First-principles data

Pt3S2 [R32] / HISS / atomic volume: 16.6 Å3/atom
Li2HfCl6 [R-3] / LDA / reciprocal of the direction-averaged inverse hole effective mass: 1.053 mₑ / Hill-averaged shear modulus G_H: 12.49 GPa / aggregate Young's modulus Y (VRH): 31.40 GPa / elastic constant C11: 56.28 GPa / elastic constant C12: 16.06 GPa
K2ThSnSe2S2 [P2/m] / r²SCAN / mean electronic dielectric constant ε_∞: 5.680 / mean long-wavelength refractive index: 2.383
cubic perovskite BaCrO3 / r2SCAN-L (remark: not the ground state) / DOS near E_F (about ±0.2 eV): 0.724 states/eV per atom / spin polarization near the Fermi level: 100 % / largest local magnetic moment (spin contribution): 1.966 μB
Pb2CdSnSe4 [R3m], uniaxially strained by +0.8% along [0001] / r²SCAN / calculated E_g: 0.55 eV
Ge5Se4Te [I4/mmm] / BEEF-vdW (remark: doubtful: the gap is so narrow that the bands may be crossed or inverted) / calculated lowest direct bandgap: 0.015 eV
Cs2Pb2I4ClBr [Amm2] / HSE (remark: doubtful: it includes the strain energy of another functional's geometry) / formation energy referenced to the Amm2 phases of Cs2Pb2Cl5Br and Cs2Pb2I5Br: 7.115 meV atom⁻¹
Sn2PtS5Se [P3m1] / r²SCAN (remark: doubtful: it includes the strain energy of another functional's geometry) / E_form: -0.46 eV per atom
Ge2As2Te5 [P-3m1] / LDA (remark: without LO-TO splitting) / ω_max(Γ): 195 1/cm
MgCd2WN4 [I-42m] / GW (G0W0 from r2SCAN) / calculated lowest direct bandgap: 3.112 eV
AgB [I4/mmm] / TPSS / atomic volume: 14.3 Å3/atom
ScY3Ga2N6 [P3m1] / MACE-MPA-0+D3(BJ) (machine-learned potential) (remark: without LO-TO splitting) / ω_max(Γ): 567 1/cm
Pb3Se2Te [P-3m1] / GGA-PBEsol / atomic volume: 30.0 Å3/atom
GaPOSe2S [P1] / MACE-MPA-0 (machine-learned potential) / atomic volume: 24.4 Å3/atom
YCuOS [R-3m] / r²SCAN / effective mass of electrons: 0.98 mₑ
Ru2IrNi2Al5 [P4mm], +1.5% uniaxial strain along [100] / r²SCAN / room-temperature resistivity: 11.5 micro-ohm cm